Computed values

orthorhombic In4Rh2Sc5 (Pbam), (110) face by r²SCAN -> surface energy σ 1.38 J m⁻²